Computed values

[HSE06 on r²SCAN+rVV10 geometries] 6-layer MoS2 in AbA BcB CaC BcB CaC AbA stacking, registry given bottom first, anions in caps (remark: not checked against measurements): mean electrostatic potential at layer 2's atoms minus layer 1's (from the bottom) = -43.3 mV, mean electrostatic potential at layer 3's atoms minus layer 2's (from the bottom) = -50.3 mV, mean electrostatic potential at layer 4's atoms minus layer 3's (from the bottom) = 49.8 mV, mean electrostatic potential at layer 5's atoms minus layer 4's (from the bottom) = -51.0 mV, mean electrostatic potential at layer 6's atoms minus layer 5's (from the bottom) = -56.8 mV